First-principles data

[r2SCAN] La-Fe-Sn compound LaFe4Sn6 in I-42m: net magnetization = 0.88 Bohr magnetons per atom
[r2SCAN+U] TiBa2O3F in P4/nmm: net magnetization = 0.00 Bohr magnetons per atom
[r2SCAN+U] Mg4Cu5Te3O18 in C2/c: net magnetization = 0.00 Bohr magnetons per atom
[r2SCAN] NbFeGe in Pnma: net magnetization = 0.00 Bohr magnetons per atom
[r2SCAN] V-W-Cr compound V14WCr in Cmmm: net magnetization = 0.00 Bohr magnetons per atom
[r2SCAN] Mg-Ti-In compound MgTi2In4 in I4/mmm: net magnetization = 0.00 Bohr magnetons per atom
[r2SCAN] CuGeF6 in P21/c: net magnetization = 0.12 Bohr magnetons per atom
[r2SCAN+U+rVV10] Co5FeO12 in C2/m: net magnetization = 0.17 Bohr magnetons per atom
[r2SCAN+rVV10] cesium gadolinium manganese sulfide CsGdMnS3 in Cmcm: net magnetization = 0.00 Bohr magnetons per atom
[r2SCAN+U+rVV10] manganese chromium iodide MnCrI4 in C2/m: net magnetization = 0.17 Bohr magnetons per atom
[r2SCAN+U] NaNiS2O8 in P-3: net magnetization = 0.00 Bohr magnetons per atom
[r2SCAN] cobalt nickel antimonide CoNi12Sb3 in P4/mmm: net magnetization = 0.24 Bohr magnetons per atom
[r2SCAN+U] calcium yttrium manganese oxide Ca3YMn4O12 in Pm: net magnetization = 0.65 Bohr magnetons per atom
[r2SCAN] Sr2LaPd in Cmcm: net magnetization = 0.15 Bohr magnetons per atom
[r2SCAN] AgBiCu2F8 in I422: net magnetization = 0.00 Bohr magnetons per atom
[r2SCAN] Cu3FeSe4 in Pmn21: net magnetization = 0.39 Bohr magnetons per atom
[r2SCAN] scandium nickel boride Sc2Ni6B in Fm-3m: net magnetization = 0.09 Bohr magnetons per atom
[r2SCAN+rVV10] francium rubidium ytterbium chloride Fr2RbYbCl6 in Fm-3m: net magnetization = 0.10 Bohr magnetons per atom
[r2SCAN] manganese rhodium gold nitride Mn2RhAuN in P4/mmm: net magnetization = 0.00 Bohr magnetons per atom
[r2SCAN+U+rVV10] cesium magnesium titanium bromide CsMgTiBr6 in C2: net magnetization = 0.11 Bohr magnetons per atom
[r2SCAN] Zr-Ni-Cu compound Zr3NiCu2 in Cmmm: net magnetization = 0.00 Bohr magnetons per atom
[r2SCAN] Pu-Ir-Al compound Pu2Ir3Al in R-3m: net magnetization = 0.00 Bohr magnetons per atom
[r2SCAN] lanthanum magnesium indium germanide LaMg2InGe in I4mm: net magnetization = 0.08 Bohr magnetons per atom
[r2SCAN+rVV10] RbEuPSe4 in P21/m: net magnetization = 0.00 Bohr magnetons per atom
[r2SCAN] V-Rh-Al compound VRh4Al5 in P4/mmm: net magnetization = 0.00 Bohr magnetons per atom
[r2SCAN+U] iron oxide Fe9O10 in P-1: net magnetization = 0.32 Bohr magnetons per atom
[r2SCAN+rVV10] lanthanum cerium phosphide La4CeP5 in I4/m: net magnetization = 0.00 Bohr magnetons per atom
[r2SCAN] scandium iridium telluride Sc6IrTe2 in P-62m: net magnetization = 0.09 Bohr magnetons per atom
[r2SCAN] radium manganese americium sulfide RaMnAm2S5 in I4/mcm: net magnetization = 1.89 Bohr magnetons per atom
[r2SCAN+U] MgMn2P2O8 in P1: net magnetization = 0.00 Bohr magnetons per atom
[r2SCAN] Y-In-Al compound Y6InAl2 in Immm: net magnetization = 0.00 Bohr magnetons per atom
[r2SCAN+U] barium strontium manganese oxide BaSr2MnO5 in I4/mcm: net magnetization = 0.00 Bohr magnetons per atom